DFT results

Ta(NH2) on N-terminated ε-TaN(10-11); rev-vdW-DF2; smallest bond length between Ta of the adsorbate and N of the surface 1.98 Å; shortest Ta(adsorbate)–Ta(surface) bond length 2.78 Å; smallest bond length between N of the adsorbate and Ta of the surface 2.42 Å; d(Ta–N) in the adsorbate 2.09 Å; d(N–H) in the adsorbate 1.02 Å